Relaxed structures from a DFT study of these cases:
- N on O's site with added F near the interface of amorphous SiO2 on amorphous InGaZnO4
- N on O's site near the interface of amorphous SiO2 on amorphous InGaZnO4

They can include metastable forms and reference structures, such as a clean host or a free molecule. Learned potentials proposed many of the starting structures, and made any amorphous part.

A periodic cell (FGa20In20NO149Si35Zn20, charge +4), relaxed in HSE06:
246
Lattice="11 0 0 0 11 0 0 0 26.3236" pbc="T T T"
Si 9.497 10.056 0.14
Zn 9.019 2.037 0.331
O 7.861 10.159 0.342
Zn 0.535 5.764 0.45
O 10.204 0.496 0.473
O 6.885 1.945 0.484
Ga 6.346 0.203 0.606
O 2.016 2.518 0.596
O 1.562 7.51 0.575
O 4.735 3.659 0.651
O 9.627 6.009 0.918
In 5.438 5.804 0.966
O 2.701 10.636 1.004
O 6.707 7.478 1.089
O 10.101 8.979 1.196
In 1.1 0.844 1.503
O 9.181 3.24 1.838
Zn 2.988 3.693 1.927
In 8.68 7.498 1.851
Ga 0.818 8.508 2.051
O 1.13 4.791 2.156
O 5.832 10.814 2.324
Zn 4.392 9.397 2.597
Ga 10.733 3.672 2.658
O 4.257 5.372 2.663
Zn 7.896 2.465 2.937
O 2.564 8.441 2.918
O 0.695 10.298 3.013
O 0.467 2.042 3.094
O 10.816 7.457 3.256
Zn 7.426 10.296 3.37
O 3.325 2.551 3.507
O 6.169 2.832 3.511
O 8.158 8.566 3.532
O 6.978 5.517 3.666
Zn 3.55 6.915 3.725
O 8.598 0.841 3.752
Ga 5.45 4.493 3.806
In 4.986 1.204 3.877
Zn 0.745 5.888 3.922
O 5.078 8.105 4.076
O 3.772 10.562 4.097
Ga 2.118 9.873 4.156
O 10.312 4.457 4.336
In 10.611 0.689 4.426
Zn 6.777 7.372 4.538
O 2.307 6.179 5.045
In 9.789 8.202 4.971
Ga 2.584 2.215 5.141
In 8.39 4.978 5.133
O 6.372 10.929 5.052
O 1.489 0.761 5.443
O 4.72 4.576 5.51
Zn 5.1 9.485 5.512
O 8.294 6.923 5.67
O 1.501 9.105 5.665
O 9.764 10.17 5.688
In 8.078 0.578 5.948
O 4.269 1.784 5.942
Zn 10.934 3.618 6.102
O 9.564 2.075 6.175
O 7.194 3.567 6.224
O 10.947 6.917 6.209
O 1.852 3.548 6.27
Ga 3.14 5.086 6.373
Ga 1.622 7.535 6.605
Ga 5.367 3.199 6.656
O 6.149 8.294 6.921
O 3.886 9.973 6.997
O 9.561 4.678 7.078
In 1.838 10.571 7.246
O 3.113 6.694 7.422
Ga 8.51 3.192 7.482
Ga 4.574 0.605 7.635
Zn 9.978 9.921 7.712
O 6.02 1.808 7.786
O 3.826 3.922 7.849
Ga 9.954 6.472 7.769
Zn 4.501 8.125 7.838
O 8.025 10.559 7.844
O 9.231 8.163 7.978
Ga 7.449 8.73 8.091
O 2.891 1.143 8.346
O 1.51 8.683 8.307
O 0.24 0.052 8.543
Ga 2.298 2.895 8.47
O 6.224 5.158 8.618
O 0.641 6.015 8.652
O 8.569 2.065 8.873
O 0.479 3.161 8.923
O 5.607 10.643 8.934
Ga 7.139 0.79 9.032
N 6.909 4.229 9.039
Zn 10.357 1.551 9.457
O 9.159 5.695 9.527
In 2.226 7.106 9.541
Zn 4.452 4.379 9.672
Ga 10.818 4.754 9.692
O 4.276 7.964 9.773
O 7.376 8.392 9.944
O 6.374 3.581 9.97
Zn 0.93 9.707 10.116
O 2.969 3.123 10.293
O 3.435 5.726 10.645
Ga 8.037 6.712 10.616
In 4.719 9.874 10.555
O 7.575 0.453 10.821
O 2.664 10.275 11.048
O 10.397 10.529 11.029
O 1.329 8.027 11.247
In 2.895 1.31 11.272
In 8.536 9.623 11.315
O 9.854 2.285 11.431
O 0.429 5.006 11.404
O 6.444 6.117 11.415
Ga 4.757 6.899 11.395
O 4.928 0.796 11.452
Zn 2.295 4.41 11.634
In 7.851 2.221 11.878
O 9.106 7.551 11.87
F 8.187 4.314 12.226
Ga 10.712 0.845 12.322
O 4.75 8.629 12.264
O 1.26 1.772 12.354
Zn 10.398 3.866 12.638
In 0.128 6.939 12.564
O 6.011 2.771 12.709
Si 5.141 1.393 12.975
In 2.614 8.975 12.97
In 6.251 4.826 13.144
O 4.428 5.911 13.104
O 7.569 9.56 13.178
O 3.659 1.774 13.398
O 2.363 4.371 13.577
O 2.118 7 13.619
O 10.131 5.519 13.731
O 9.865 10.957 13.692
O 5.888 0.273 13.845
Zn 8.527 7.949 13.844
Ga 5.753 9.249 13.793
O 1.319 10.232 13.918
O 10.443 8.363 14.007
O 8.294 2.071 14.081
Si 3.087 5.765 14.058
O 10.806 2.761 14.201
Zn 7.837 0.194 14.343
In 1.904 2.401 14.323
Si 10.852 9.857 14.441
O 6.569 7.726 14.56
O 4.046 9.294 14.647
Si 9.463 2.593 15.1
O 6.511 5.122 15.083
Si 9.75 5.475 15.304
O 8.613 6.642 15.529
O 3.486 5.713 15.61
Si 6.949 6.551 15.628
O 9.095 4.052 15.682
O 10.457 10.041 16.001
O 2.049 2.023 16.234
O 0.066 5.759 16.159
Si 4.069 9.677 16.244
O 9.776 1.589 16.317
O 5.45 10.512 16.381
O 7.939 10.857 16.455
O 2.795 10.518 16.711
Si 9.552 0.079 16.834
O 4.431 3.718 17.032
Si 3.564 5.076 17.113
O 6.523 6.925 17.112
O 4.284 8.365 17.128
Si 6.544 0.199 17.32
Si 2.462 0.985 17.361
O 6.278 1.787 17.397
O 2.048 4.836 17.619
Si 0.603 5.564 17.666
Si 4.968 2.553 18.017
Si 5.227 7.369 17.977
O 3.797 1.453 18.166
O 4.308 6.056 18.165
O 0.737 7.053 18.275
O 1.267 0.829 18.422
O 9.823 10.873 18.386
O 10.539 4.68 18.497
O 6.636 10.534 18.77
Si 10.89 0.775 19.238
O 10.122 2.185 19.348
O 5.844 8.067 19.306
O 5.401 3.165 19.445
O 2.743 8.228 19.591
Si 1.312 7.48 19.71
Si 10.332 3.715 19.774
Si 6.017 9.578 19.917
O 4.517 10.01 20.343
O 3.15 3.975 20.506
O 0.313 8.499 20.467
O 1.545 6.149 20.578
O 0.189 0.126 20.672
O 0.652 3.711 20.68
Si 4.734 3.864 20.73
O 9.067 4.228 20.666
O 5.263 5.383 20.925
Si 3.45 8.928 20.872
Si 1.839 4.67 21.112
O 6.901 9.721 21.247
Si 0.714 9.781 21.384
O 2.307 9.73 21.678
O 4.137 7.749 21.769
O 5.017 2.998 22.068
Si 5.063 6.467 22.098
Si 8.829 4.013 22.243
O 6.549 6.971 22.43
O 7.579 3.06 22.548
O 1.963 4.812 22.718
Si 6.947 10.359 22.747
O 6.217 0.8 22.842
O 0.021 9.698 22.823
O 10.208 3.461 22.872
O 8.999 8.03 22.876
Si 6.18 2.395 23
O 8.528 10.625 23.05
O 8.579 5.413 23.078
Si 7.916 6.906 23.234
O 4.415 5.675 23.388
Si 9.568 9.454 23.416
O 6.359 9.344 23.835
Si 2.965 5.154 23.913
Si 10.643 3.45 24.416
O 0.821 2.362 24.625
O 5.853 2.77 24.562
O 3.042 3.778 24.8
O 2.394 6.403 24.801
O 7.648 6.93 24.846
O 9.774 9.442 25.021
O 3.048 0.973 25.064
O 10.943 4.903 25.097
O 9.208 3.126 25.16
O 2.84 9.161 25.177
Si 2.294 2.422 25.307
In 8.752 5.225 25.568
In 6.231 8.406 25.586
Si 2.776 7.638 25.779
Si 3.364 10.567 25.848
O 4.998 10.344 26.042
Si 6.023 3.208 26.099
O 6.893 4.585 26.275
O 4.322 7.341 26.29

A periodic cell (FGa20In20NO149Si35Zn20, charge +3, net moment 1 μB), relaxed in HSE06:
246
Lattice="11 0 0 0 11 0 0 0 26.3236" pbc="T T T"
Si 9.406 10.057 0.113
O 4.757 10.328 0.113
O 7.748 10.083 0.234
Zn 8.875 2.097 0.308
O 10.004 0.542 0.443
O 6.808 1.914 0.399
Zn 0.56 5.804 0.511
O 1.682 7.474 0.538
O 2.029 2.426 0.609
O 4.682 3.688 0.597
Ga 6.3 0.178 0.69
O 2.08 10.373 0.721
In 5.459 5.795 0.967
O 9.653 6.074 0.976
O 6.735 7.475 1.123
O 10.095 9.064 1.189
In 0.88 0.867 1.471
O 9.248 3.313 1.784
Zn 3.021 3.627 1.916
In 8.709 7.591 1.88
Ga 1.076 8.69 1.92
O 1.204 4.777 2.154
O 6.13 10.905 2.478
Ga 10.777 3.707 2.7
O 4.374 5.474 2.7
Zn 4.746 9.45 2.698
O 2.832 8.633 2.816
Zn 8.012 2.588 2.977
O 0.779 10.351 3.041
O 0.476 2.066 3.096
O 0.089 7.538 3.117
O 6.25 2.997 3.363
O 3.482 2.601 3.497
O 8.264 8.635 3.599
Zn 3.726 7.086 3.685
Zn 7.676 10.454 3.696
Ga 5.547 4.615 3.866
O 7.065 5.665 3.864
Zn 0.898 5.927 3.88
O 8.71 1.101 3.969
In 5.188 1.356 3.985
Ga 2.306 10.063 4.09
O 3.997 10.682 4.082
O 5.275 8.204 4.184
O 10.367 4.524 4.356
In 10.742 0.771 4.581
Zn 6.954 7.484 4.826
In 10.054 8.289 4.771
O 2.484 6.334 4.974
Ga 2.736 2.317 5.136
O 6.544 0.156 5.242
In 8.47 4.946 5.197
O 1.744 0.778 5.362
Zn 5.255 9.669 5.535
O 4.835 4.659 5.566
O 1.77 9.185 5.582
O 9.956 10.132 5.62
O 8.639 6.954 5.748
O 1.864 3.743 5.918
O 4.417 1.95 6.018
In 8.075 1.292 6.144
O 7.385 3.316 6.098
O 0.18 6.99 6.064
O 10.106 1.94 6.298
Zn 10.956 3.712 6.252
Ga 3.16 5.097 6.265
Ga 1.843 7.615 6.46
Ga 5.568 3.419 6.839
O 6.276 8.342 6.883
O 4.017 10.06 7.018
O 9.466 4.824 7.169
In 1.946 10.629 7.191
O 3.195 6.704 7.428
Ga 9.943 6.69 7.397
Zn 10.019 9.964 7.556
Ga 4.653 0.716 7.665
O 3.65 4.034 7.843
Zn 4.576 8.236 7.793
O 8.136 10.751 7.837
O 5.997 1.94 8.022
O 6.309 4.746 8.102
O 9.256 8.258 8.073
Ga 7.488 8.927 8.107
O 1.604 8.75 8.237
O 2.943 1.185 8.337
Ga 8.043 4.098 8.257
O 0.297 0.091 8.429
Zn 10.361 1.771 8.363
O 8.524 2.354 8.67
Ga 2.395 2.928 8.657
O 0.543 3.352 8.676
O 0.336 6.247 8.715
O 5.745 10.631 8.936
Zn 4.669 5.184 9.025
Ga 7.251 0.903 9.078
In 2.138 7.136 9.454
Ga 10.708 4.8 9.612
O 8.802 5.202 9.682
O 4.312 7.973 9.71
O 7.334 8.345 9.913
Zn 0.932 9.739 10.007
N 6.386 3.142 10.344
O 2.845 3.008 10.428
O 3.428 5.737 10.451
In 4.735 9.889 10.513
O 5.381 3.609 10.573
Ga 7.905 6.609 10.587
O 7.645 0.493 10.852
O 2.665 10.235 10.996
O 10.393 10.363 10.996
O 1.338 7.999 11.219
In 8.513 9.56 11.245
O 0.401 4.99 11.321
In 2.834 1.236 11.388
O 6.309 6.04 11.354
Ga 4.674 6.898 11.356
O 4.915 0.754 11.546
Zn 2.316 4.443 11.545
O 9.728 2.35 11.581
O 9.051 7.417 11.778
Ga 10.594 0.808 12.122
In 7.812 2.134 12.174
O 4.688 8.603 12.234
O 1.154 1.664 12.414
F 7.956 4.283 12.408
In 0.078 6.888 12.478
Zn 10.453 3.812 12.647
In 2.558 8.921 12.923
O 5.928 2.67 13.006
O 4.305 5.866 13.04
Si 5.076 1.278 13.105
O 7.536 9.479 13.108
In 6.086 4.781 13.238
O 3.566 1.555 13.516
O 2.299 4.295 13.52
O 2.023 6.943 13.603
O 9.833 10.931 13.599
O 10.107 5.463 13.706
Zn 8.482 7.848 13.742
Ga 5.709 9.179 13.763
O 5.877 0.145 13.915
O 10.374 8.329 13.898
O 1.302 10.142 13.939
Si 2.976 5.701 14.023
O 8.241 1.954 14.274
In 1.808 2.314 14.341
O 10.769 2.793 14.319
Zn 7.857 0.04 14.367
Si 10.795 9.819 14.352
O 6.531 7.645 14.484
O 4.013 9.209 14.65
Si 9.439 2.555 15.202
O 6.398 5.111 15.171
Si 9.716 5.42 15.276
O 8.579 6.597 15.479
O 3.428 5.647 15.561
Si 6.92 6.54 15.623
O 9.027 4.03 15.725
O 10.369 9.99 15.914
O 0.032 5.71 16.14
Si 4.026 9.619 16.236
O 2.02 2.015 16.268
O 9.775 1.542 16.411
O 5.421 10.421 16.427
O 7.912 10.786 16.498
O 2.772 10.499 16.687
Si 9.531 0.005 16.836
O 4.388 3.655 16.983
Si 3.551 5.032 17.068
O 6.529 7.031 17.085
O 4.19 8.316 17.152
Si 6.511 0.139 17.344
Si 2.446 0.952 17.363
O 6.249 1.731 17.384
O 2.043 4.839 17.616
Si 0.571 5.508 17.644
Si 4.944 2.517 17.987
Si 5.203 7.354 17.959
O 4.358 5.987 18.1
O 3.781 1.416 18.176
O 0.64 6.99 18.285
O 1.268 0.768 18.44
O 9.852 10.746 18.373
O 10.544 4.57 18.461
O 6.587 10.517 18.82
Si 10.877 0.695 19.224
O 10.082 2.09 19.324
O 5.793 8.037 19.312
O 5.388 3.177 19.39
O 2.657 8.112 19.613
Si 10.344 3.614 19.743
Si 1.205 7.406 19.728
Si 5.936 9.545 19.939
O 4.414 9.943 20.316
O 3.171 4.063 20.471
O 0.226 8.452 20.472
O 0.69 3.57 20.621
O 9.104 4.16 20.643
O 1.377 6.074 20.61
O 0.167 0.078 20.672
Si 4.752 3.891 20.681
O 5.342 5.387 20.897
Si 3.377 8.841 20.87
Si 1.799 4.607 21.096
O 6.764 9.682 21.308
Si 0.654 9.726 21.387
O 2.241 9.636 21.691
O 4.089 7.678 21.764
O 5.021 3.002 22.002
Si 5.045 6.422 22.099
Si 8.841 3.984 22.221
O 7.592 3.021 22.51
O 6.479 6.989 22.536
O 1.916 4.704 22.703
O 6.156 0.821 22.841
O 10.947 9.686 22.818
Si 6.843 10.36 22.792
O 10.226 3.475 22.88
O 8.93 8.023 22.859
Si 6.166 2.418 22.968
O 8.554 5.401 22.987
O 8.435 10.596 23.061
Si 7.899 6.859 23.24
O 4.38 5.551 23.319
Si 9.496 9.44 23.41
Si 2.944 5.04 23.881
O 6.203 9.443 23.941
Si 10.616 3.455 24.441
O 5.829 2.854 24.507
O 0.754 2.325 24.679
O 3.015 3.662 24.759
O 2.406 6.3 24.764
O 7.686 6.888 24.86
O 2.949 9.044 25.049
O 9.725 9.425 25.007
O 3 0.882 25.067
O 9.148 3.163 25.127
O 10.933 4.889 25.158
Si 2.255 2.336 25.316
In 6.282 8.383 25.619
In 8.769 5.226 25.678
Si 2.854 7.546 25.698
Si 3.193 10.453 25.855
Si 5.976 3.214 26.069
O 4.41 7.241 26.159
O 6.896 4.553 26.314

A periodic cell (FGa20In20NO149Si35Zn20, charge +3, net moment 1 μB), relaxed in HSE06:
246
Lattice="11 0 0 0 11 0 0 0 26.3236" pbc="T T T"
Si 9.388 10.056 0.117
O 4.731 10.322 0.101
O 7.729 10.079 0.229
Zn 8.849 2.101 0.33
O 6.782 1.911 0.38
O 9.979 0.542 0.46
Zn 0.544 5.797 0.507
O 1.665 7.466 0.535
O 1.995 2.416 0.602
O 4.656 3.692 0.577
Ga 6.275 0.176 0.668
O 2.055 10.367 0.721
In 5.439 5.794 0.951
O 9.638 6.066 0.977
O 6.715 7.474 1.114
O 10.075 9.055 1.188
In 0.858 0.86 1.487
O 9.221 3.313 1.809
Zn 3.004 3.623 1.891
In 8.685 7.581 1.875
Ga 1.058 8.684 1.913
O 1.192 4.768 2.144
O 6.102 10.903 2.455
Ga 10.766 3.701 2.7
O 4.368 5.481 2.692
Zn 4.719 9.453 2.686
O 2.816 8.628 2.812
Zn 7.989 2.596 3.019
O 0.751 10.338 3.046
O 0.447 2.056 3.114
O 0.087 7.527 3.116
O 6.202 3.009 3.299
O 3.429 2.578 3.46
O 8.261 8.641 3.591
Zn 3.72 7.085 3.674
Zn 7.655 10.456 3.67
Ga 5.566 4.64 3.846
O 7.08 5.696 3.821
In 5.152 1.362 3.941
Zn 0.903 5.918 3.877
O 8.685 1.097 3.983
Ga 2.279 10.06 4.084
O 3.965 10.687 4.066
O 5.266 8.206 4.178
O 10.383 4.524 4.359
In 10.7 0.78 4.614
Zn 6.957 7.501 4.807
In 10.056 8.291 4.763
O 2.49 6.328 4.972
Ga 2.699 2.321 5.11
O 6.51 0.137 5.19
In 8.492 4.985 5.166
O 1.709 0.786 5.375
Zn 5.235 9.666 5.511
O 4.848 4.691 5.551
O 1.794 9.192 5.597
O 9.967 10.116 5.636
O 8.639 6.974 5.752
O 7.396 3.361 5.933
O 1.845 3.749 5.911
O 4.388 1.985 5.969
O 0.193 6.991 6.055
In 7.974 1.303 6.158
O 10.03 1.935 6.346
Zn 10.937 3.686 6.258
Ga 3.163 5.088 6.266
Ga 1.861 7.609 6.442
Ga 5.634 3.418 6.739
O 6.3 8.346 6.901
O 4.044 10.066 7.017
O 9.465 4.829 7.175
In 1.968 10.64 7.2
O 3.212 6.719 7.422
Ga 9.984 6.68 7.403
Ga 4.686 0.74 7.6
Zn 10.047 9.978 7.567
O 6.214 1.815 7.676
O 3.634 4.039 7.84
Zn 4.595 8.241 7.793
O 8.154 10.722 7.884
O 6.319 4.636 8.125
O 9.315 8.244 8.088
Ga 7.556 8.886 8.095
O 2.988 1.21 8.306
Ga 8.086 4.135 8.314
O 1.617 8.772 8.257
O 0.316 0.116 8.443
Zn 10.33 1.773 8.395
Ga 2.392 2.926 8.659
O 0.54 3.343 8.692
O 0.383 6.232 8.706
O 8.509 2.405 8.804
Zn 4.682 5.132 9.027
O 5.679 10.801 9.002
Ga 7.266 0.9 9.094
In 2.168 7.148 9.448
Ga 10.747 4.806 9.627
O 8.841 5.25 9.691
O 4.327 8.006 9.713
O 7.358 8.358 9.909
Zn 0.955 9.744 10.011
N 6.098 2.694 10.389
O 2.85 3.009 10.435
O 3.463 5.742 10.439
In 4.731 9.918 10.527
O 5.403 3.571 10.567
Ga 7.927 6.634 10.6
O 7.685 0.469 10.872
O 2.675 10.257 11.026
O 10.433 10.357 11.023
O 1.371 7.992 11.229
O 0.426 4.996 11.337
O 6.324 6.052 11.333
Ga 4.694 6.919 11.344
In 8.543 9.563 11.261
In 2.842 1.253 11.434
Zn 2.344 4.46 11.548
O 4.929 0.792 11.584
O 9.755 2.343 11.604
O 9.071 7.434 11.794
Ga 10.62 0.803 12.147
In 7.833 2.124 12.179
O 4.709 8.62 12.236
F 7.96 4.269 12.347
O 1.167 1.68 12.456
In 0.099 6.893 12.493
Zn 10.475 3.809 12.659
In 2.574 8.922 12.935
O 5.952 2.681 13.042
O 4.32 5.883 13.03
O 7.555 9.484 13.125
Si 5.093 1.297 13.153
In 6.107 4.794 13.198
O 2.326 4.303 13.524
O 3.582 1.569 13.563
O 2.037 6.948 13.621
O 9.853 10.928 13.62
O 10.1 5.464 13.703
Zn 8.5 7.859 13.764
Ga 5.727 9.186 13.771
O 5.896 0.151 13.939
O 10.395 8.327 13.919
Si 3.002 5.71 14.026
O 1.321 10.141 13.957
O 8.264 1.955 14.278
O 10.786 2.815 14.347
Zn 7.879 0.042 14.381
In 1.823 2.339 14.376
Si 10.816 9.818 14.372
O 6.537 7.649 14.489
O 4.027 9.215 14.654
O 6.415 5.108 15.136
Si 9.45 2.561 15.217
Si 9.718 5.42 15.277
O 8.584 6.6 15.484
O 3.455 5.652 15.564
Si 6.923 6.532 15.615
O 9.027 4.034 15.736
O 10.384 9.99 15.933
O 0.038 5.711 16.133
Si 4.035 9.617 16.244
O 2.012 2.013 16.3
O 9.783 1.543 16.423
O 5.431 10.415 16.44
O 7.922 10.786 16.509
O 2.783 10.497 16.698
Si 9.541 0.006 16.85
O 4.391 3.651 16.983
Si 3.559 5.032 17.071
O 6.527 7.006 17.082
O 4.196 8.307 17.151
Si 6.519 0.14 17.353
Si 2.453 0.945 17.384
O 6.255 1.731 17.388
O 2.046 4.843 17.605
Si 0.574 5.512 17.639
Si 4.95 2.517 17.991
Si 5.209 7.346 17.96
O 4.36 5.983 18.111
O 3.791 1.413 18.188
O 0.64 6.995 18.278
O 9.858 10.746 18.387
O 1.281 0.751 18.466
O 10.548 4.573 18.456
O 6.593 10.52 18.829
Si 10.882 0.695 19.238
O 10.088 2.092 19.319
O 5.803 8.035 19.307
O 5.391 3.187 19.389
O 2.655 8.112 19.611
Si 10.343 3.617 19.738
Si 1.2 7.412 19.722
Si 5.939 9.541 19.941
O 4.415 9.936 20.316
O 3.166 4.079 20.457
O 0.223 8.462 20.463
O 0.686 3.572 20.62
O 9.098 4.161 20.633
O 1.362 6.079 20.605
O 0.158 0.086 20.692
Si 4.744 3.895 20.678
O 5.343 5.386 20.908
Si 3.374 8.839 20.87
Si 1.793 4.614 21.089
O 6.765 9.675 21.311
Si 0.651 9.727 21.392
O 2.239 9.638 21.689
O 4.078 7.673 21.766
O 4.996 2.995 21.994
Si 5.035 6.419 22.108
Si 8.825 3.988 22.21
O 7.568 3.033 22.493
O 6.463 6.995 22.552
O 1.907 4.706 22.695
O 6.152 0.823 22.829
O 10.946 9.674 22.823
Si 6.842 10.364 22.79
O 10.2 3.468 22.878
O 8.919 8.028 22.861
Si 6.149 2.42 22.957
O 8.544 5.406 22.973
O 8.434 10.602 23.056
Si 7.891 6.861 23.241
O 4.367 5.546 23.326
Si 9.491 9.443 23.412
Si 2.928 5.032 23.881
O 6.199 9.455 23.943
Si 10.59 3.443 24.439
O 5.808 2.857 24.494
O 0.727 2.312 24.668
O 2.988 3.65 24.752
O 2.387 6.29 24.764
O 7.683 6.886 24.861
O 2.918 9.038 25.043
O 9.716 9.435 25.009
O 2.972 0.873 25.061
O 9.126 3.152 25.134
O 10.911 4.878 25.154
Si 2.224 2.325 25.309
In 6.27 8.381 25.612
In 8.753 5.218 25.68
Si 2.834 7.54 25.692
Si 3.165 10.445 25.85
Si 5.953 3.213 26.056
O 4.392 7.241 26.146
O 6.875 4.55 26.305

A periodic cell (FGa20In20NO149Si35Zn20, charge +2, net moment 2 μB), relaxed in HSE06:
246
Lattice="11 0 0 0 11 0 0 0 26.3236" pbc="T T T"
O 4.779 10.328 0.018
Si 9.391 10.072 0.128
O 7.732 10.095 0.223
O 6.78 1.922 0.376
Zn 8.849 2.129 0.41
O 9.986 0.556 0.475
Zn 0.528 5.798 0.533
O 1.641 7.488 0.536
O 2.006 2.437 0.599
O 4.645 3.709 0.559
Ga 6.282 0.192 0.676
O 2.13 10.416 0.734
In 5.427 5.803 0.948
O 9.62 6.083 0.959
O 6.694 7.49 1.119
O 10.062 9.058 1.195
In 0.884 0.865 1.487
O 9.178 3.336 1.885
Zn 3.002 3.64 1.911
In 8.667 7.583 1.88
Ga 1.044 8.661 1.957
O 1.17 4.77 2.156
O 6.081 10.875 2.447
Ga 10.752 3.699 2.733
O 4.353 5.473 2.683
Zn 4.719 9.425 2.72
O 2.807 8.612 2.825
O 0.758 10.326 3.031
O 0.44 2.05 3.106
Zn 7.957 2.61 3.13
O 0.06 7.51 3.13
O 6.135 2.995 3.184
O 3.394 2.552 3.454
O 8.241 8.627 3.596
Zn 3.702 7.063 3.697
Zn 7.643 10.446 3.673
Ga 5.565 4.619 3.827
O 7.078 5.677 3.815
In 5.143 1.358 3.948
Zn 0.879 5.907 3.924
O 8.688 1.062 3.966
Ga 2.278 10.07 4.097
O 3.972 10.671 4.077
O 5.25 8.18 4.202
O 10.387 4.524 4.392
In 10.694 0.768 4.607
Zn 6.94 7.473 4.813
In 10.028 8.28 4.78
O 2.477 6.303 4.985
Ga 2.69 2.318 5.118
O 6.511 0.128 5.187
In 8.481 4.966 5.195
O 1.713 0.762 5.355
O 4.842 4.68 5.531
Zn 5.247 9.657 5.535
O 1.778 9.177 5.59
O 9.954 10.108 5.643
O 7.354 3.279 5.717
O 8.62 6.962 5.755
O 1.855 3.738 5.945
O 4.385 1.982 5.952
O 0.172 6.976 6.058
In 7.985 1.276 6.198
O 10.05 1.926 6.304
Zn 10.94 3.689 6.31
Ga 3.183 5.085 6.305
Ga 1.838 7.602 6.454
Ga 5.68 3.417 6.689
O 6.296 8.342 6.907
O 4.052 10.057 7.033
O 9.418 4.813 7.196
In 1.978 10.615 7.197
O 3.195 6.728 7.409
Ga 9.966 6.657 7.414
Ga 4.685 0.751 7.598
O 6.227 1.819 7.632
Zn 10.025 9.968 7.579
Zn 4.596 8.186 7.792
O 3.647 4.049 7.869
O 8.13 10.711 7.913
O 6.375 4.641 8.034
O 9.303 8.227 8.091
Ga 7.546 8.885 8.106
O 2.974 1.216 8.268
O 1.614 8.746 8.254
O 0.326 0.086 8.427
Zn 10.378 1.743 8.354
Ga 8.081 4.1 8.431
Ga 2.384 2.928 8.629
O 0.527 3.357 8.628
O 8.571 2.344 8.661
O 0.384 6.22 8.7
O 5.653 10.864 9.026
Ga 7.237 0.965 9.132
Zn 4.797 4.831 9.221
In 2.2 7.109 9.434
Ga 10.767 4.793 9.631
O 8.862 5.227 9.742
O 4.318 8.002 9.717
O 7.345 8.341 9.913
Zn 0.971 9.721 10.01
N 6.554 2.918 10.301
O 2.721 2.992 10.423
O 5.414 3.327 10.452
O 3.479 5.71 10.452
In 4.728 9.907 10.521
Ga 7.921 6.622 10.618
O 7.727 0.456 10.868
O 2.67 10.26 11.016
O 10.448 10.345 11.017
O 1.387 7.975 11.212
In 8.551 9.561 11.237
O 0.432 5.004 11.337
O 6.316 6.019 11.314
Ga 4.694 6.906 11.332
In 2.884 1.264 11.438
O 9.783 2.366 11.569
Zn 2.354 4.46 11.555
O 4.92 0.696 11.659
O 9.072 7.435 11.793
Ga 10.617 0.812 12.121
In 7.818 2.206 12.063
O 4.711 8.604 12.237
O 1.192 1.616 12.477
F 8.024 4.339 12.476
In 0.106 6.904 12.486
Zn 10.462 3.83 12.654
In 2.581 8.928 12.912
O 5.969 2.665 13.044
O 4.324 5.891 13.042
O 7.546 9.494 13.094
Si 5.11 1.288 13.18
In 6.085 4.755 13.173
O 2.327 4.309 13.528
O 3.608 1.612 13.592
O 2.039 6.958 13.621
O 9.873 10.933 13.609
O 10.14 5.485 13.713
Zn 8.491 7.878 13.756
Ga 5.725 9.206 13.763
O 10.386 8.33 13.916
O 5.902 0.155 14.005
Si 3.001 5.718 14.024
O 1.336 10.111 13.984
O 8.29 1.975 14.206
Zn 7.893 0.077 14.303
O 10.799 2.839 14.336
In 1.825 2.336 14.367
Si 10.82 9.818 14.368
O 6.541 7.687 14.503
O 4.022 9.23 14.65
O 6.382 5.127 15.114
Si 9.447 2.571 15.175
Si 9.712 5.427 15.269
O 8.571 6.597 15.473
O 3.433 5.662 15.572
Si 6.909 6.538 15.598
O 9.019 4.038 15.714
O 10.375 9.997 15.928
O 0.017 5.716 16.152
Si 4.019 9.617 16.239
O 1.996 2.008 16.299
O 9.769 1.556 16.392
O 5.407 10.412 16.474
O 7.91 10.8 16.494
O 2.767 10.492 16.713
Si 9.525 0.022 16.825
O 4.375 3.658 16.986
Si 3.544 5.039 17.072
O 6.516 6.995 17.076
O 4.175 8.294 17.133
Si 6.516 0.148 17.341
Si 2.441 0.946 17.383
O 6.242 1.74 17.38
O 2.033 4.845 17.619
Si 0.563 5.52 17.648
Si 5.197 7.348 17.945
Si 4.938 2.52 17.985
O 4.346 5.986 18.117
O 3.778 1.419 18.189
O 0.641 7.008 18.277
O 9.842 10.773 18.367
O 1.274 0.765 18.476
O 10.538 4.595 18.484
O 6.605 10.54 18.826
Si 10.866 0.706 19.23
O 10.078 2.108 19.332
O 5.793 8.052 19.287
O 5.384 3.186 19.387
O 2.659 8.133 19.605
Si 1.21 7.421 19.716
Si 10.331 3.631 19.759
Si 5.944 9.555 19.924
O 4.423 9.955 20.312
O 3.153 4.05 20.463
O 0.229 8.459 20.468
O 0.67 3.586 20.645
O 1.388 6.084 20.589
O 0.132 0.083 20.683
Si 4.735 3.889 20.676
O 9.091 4.176 20.662
O 5.313 5.388 20.9
Si 3.379 8.86 20.862
Si 1.793 4.619 21.091
O 6.776 9.681 21.292
Si 0.647 9.734 21.386
O 2.239 9.661 21.675
O 4.082 7.692 21.759
O 5 2.994 21.994
Si 5.032 6.431 22.099
Si 8.821 3.996 22.239
O 7.565 3.039 22.511
O 6.476 6.985 22.513
O 1.908 4.737 22.693
O 6.158 0.82 22.827
O 10.952 9.674 22.822
Si 6.852 10.36 22.775
O 10.19 3.468 22.908
O 8.927 8.028 22.88
Si 6.146 2.416 22.964
O 8.54 5.411 23.017
O 8.444 10.604 23.043
O 4.366 5.573 23.328
Si 7.88 6.876 23.255
Si 9.498 9.45 23.42
Si 2.925 5.062 23.884
O 6.22 9.424 23.908
O 5.797 2.855 24.495
Si 10.59 3.443 24.469
O 0.738 2.319 24.671
O 2.985 3.679 24.747
O 2.378 6.321 24.76
O 7.648 6.906 24.867
O 2.995 0.903 25.042
O 2.906 9.062 25.04
O 9.729 9.463 25.014
O 9.138 3.147 25.182
O 10.914 4.886 25.163
Si 2.237 2.346 25.311
In 6.241 8.421 25.628
In 8.741 5.231 25.666
Si 2.816 7.568 25.7
Si 3.193 10.474 25.832
Si 5.949 3.22 26.057
O 4.371 7.264 26.158
O 6.867 4.563 26.29
